DFT results

- Ce2Ru2In3 in Pnma: r2SCAN cell volume per atom 22.4 Å3/atom
- La$_{3}$NiGa$_{2}$ in Pnma, orthorhombic: r2SCAN cell volume per atom 26.6 Å3/atom
- SeS in Fddd: r2SCAN+rVV10 cell volume per atom 35.5 Å3/atom
- Y6Ge2AsTe3 in C2/m: r2SCAN+rVV10 cell volume per atom 27.1 Å3/atom
- Sc$_{16}$O$_{15}$ in R$\bar{3}$m, rhombohedral: r2SCAN cell volume per atom 11.4 Å3/atom
- K$_{4}$Cd$_{2}$PbSn in Amm2, orthorhombic: r2SCAN cell volume per atom 38.3 Å3/atom
- Hf$_{3}$NiAu$_{2}$Al$_{3}$ in P$\bar{6}$2m, hexagonal: r2SCAN cell volume per atom 17.3 Å3/atom
- ordered Cs$_{0.25}$Rb$_{0.75}$Cl in Cmmm, orthorhombic: r2SCAN+rVV10 cell volume per atom 36.7 Å3/atom
- In9Ga2Sn in P4/mmm: r2SCAN cell volume per atom 25.1 Å3/atom
- Sc$_{2}$Cr$_{4}$Ni$_{3}$C$_{3}$ in C2/c, monoclinic: r2SCAN cell volume per atom 11.4 Å3/atom
- TaVRu$_{2}$ in P4/mmm, tetragonal: r2SCAN cell volume per atom 14.5 Å3/atom
- La$_{3}$ZnGaSe$_{7}$ in P6$_{3}$, hexagonal: r2SCAN+rVV10 cell volume per atom 25.9 Å3/atom